Calculations on V_As-Zn_Ga in zinc-blende gallium arsenide (F-43m, cubic) (charge +1, spin 1/2, about Cs symmetry, nucleus: As with 4 Ga at 2.45 to 2.47 Å, 2.46 Å from the atom with the most spin, mean of 2 alike) with DD-PBE0 on HSE06 geometries (remark: this charge is never the stable one; the isotropic part lacks core polarization) yield a ⁷⁵As isotropic hyperfine coupling constant a_iso of 21.2 MHz and a ⁷⁵As anisotropic HFCC (A∥ − A_iso)/2 of 12.3 MHz.